Hf1 Nb1 O8 W2 (No. 47) | DFT (PBEsol) | volume per atom 12 Å^3/atom